Computed values

AuCsF2 (space group No. 166) was studied in DFT (PBE), where its electron effective mass m* equals 0.54 m₀. Within DFT (r2SCAN), Hf3Si3N8 (space group No. 44) (under 8 GPa pressure) is found to have an electron effective mass m* of 0.59 m₀. Within DFT (PBE), ordered Si0.25Ge0.75O2 (space group No. 5) (-0.8% isotropic strain within the (010) plane) is found to have an electron effective mass m* of 0.52 m₀. AlInSc2N4 (space group No. 166) was studied in DFT (PBE), where its electron effective mass m* equals 0.51 m₀. Within vdW-DF-cx, ordered Ge0.5Si0.5O2 (space group No. 5) (-2.4% isotropic strain within the (001) plane) is found to have an electron effective mass m* of 0.85 m₀. Within DFT (PBEsol), a two-dimensional structure of AlSe (uniaxial Δa/a_0 = +0.75%, with a the shortest lattice vector) is found to have an electron effective mass m* of 0.33 m₀. SnSi2O6 (space group No. 5) (+0.8% isotropic strain within the (001) plane) was studied in DFT (PBEsol), where its electron effective mass m* equals 0.57 m₀. Within DFT (PBE), TaCu3As2I2 (space group No. 35) (-1.5% isotropic strain within the (010) plane) is found to have an electron effective mass m* of 0.89 m₀. Within r²SCAN+rVV10, GeSe2 (space group No. 72) (lattice fixed to that of SiSe2) is found to have an electron effective mass m* of 0.44 m₀. ordered Ge0.25Si0.75O2 (space group No. 12) (+1.5% isotropic strain within the (010) plane) was studied in DFT (PBE), where its electron effective mass m* equals 0.41 m₀. HgBe2S3 (space group P63mc) was studied in DFT (PBE), where its electron effective mass m* equals 0.24 m₀. TiHfSr2O6 (space group No. 38) (initial space group Amm2) was studied in DFT (PBEsol), where its electron effective mass m* equals 2.92 m₀. KNbO3 (space group Pm-3m) (-0.8% uniaxial strain along [111]) was studied in DFT (PBE), where its electron effective mass m* equals 0.39 m₀. Within PBE+D3(BJ), SbTaBr8 (space group No. 10) is found to have an electron effective mass m* of 0.51 m₀. SnZn2GeO6 (space group No. 146) was studied in DFT (PBE), where its electron effective mass m* equals 0.20 m₀. BiKO2 (space group No. 166) was studied in rev-vdW-DF2, where its electron effective mass m* equals 0.35 m₀. Within DFT (PBE), PbTiSr2O6 (space group No. 38) (under 12 GPa pressure) is found to have an electron effective mass m* of 0.41 m₀. Within PBE+D3+SOC, SrKI3 (space group No. 127) is found to have an electron effective mass m* of 0.32 m₀. Within GLLB-SC, GeSi2 (space group I-4m2) (+2% uniaxial strain along [001]) is found to have an electron effective mass m* of 0.28 m₀. ordered Na0.25Rb0.75H (space group No. 47) was studied in DFT-LDA, where its electron effective mass m* equals 0.45 m₀. IF3 (space group No. 36) was studied in revTPSS, where its electron effective mass m* equals 2.79 m₀. Within DFT (PBE), TiHfPbSrO6 (space group No. 82) (+2% isotropic strain within the (100) plane) is found to have an electron effective mass m* of 0.88 m₀. AlGaB2N4 (space group No. 8) (-3% isotropic strain within the (100) plane) was studied in DFT (r2SCAN), where its electron effective mass m* equals 0.62 m₀. Au2SO4 (space group No. 70) was studied in PBE+D3(BJ), where its electron effective mass m* equals 0.80 m₀.